{"formula": "BC2N", "sg": "Pmm2, #25", "xc": "HSE", "computed band gap [eV]": 2.77, "measured": "BC2N (phase not stated): band gap 2.1 eV (indirect, high-resolution EELS)"}